Within r2SCAN, an O atom (bonded to 1 In, 1 Ga and 1 Zn; 2.41 Å from the defect) at an O vacancy (charge +2; the missing O was bonded to 1 In and 2 Ga; nearest metals Ga at 1.9 Å, Ga at 2.0 Å, In at 2.4 Å, Ga at 3.3 Å and Ga at 3.5 Å) in low-density a-InGaZnO4 (ρ = 4.75 g/cm³) (remark: not checked against measurements; a learned potential made the glass; without the cell's charged background, about 0.2 eV higher per unit of positive charge; with the core hole its sign may differ) is found to have an initial-state chemical shift of the O 1s binding energy from its mean in the defect-free film of 0.63 eV and a ΔEB(O 1s, initial state) with respect to the same site in the defect-free cell of 0.94 eV.